{"compound": "ZB AsGa", "system": "Mg_Ga-V_As, charge +1, spin 1/2, about C3v symmetry, nucleus: As with 4 Ga at 2.45 to 2.46 Å, 6.03 Å from the atom with the most spin, mean of 6 alike", "method": "r2SCAN on HSE06 geometries", "remark": "this charge is never the stable one; not fully relaxed; the isotropic part lacks core polarization; in a test radical the isotropic part was over 25% off the all-electron value", "isotropic part of the ⁷⁵As hyperfine interaction [MHz]": 15.4, "⁷⁵As anisotropic HFCC (A∥ − A_iso)/2 [MHz]": 1.44}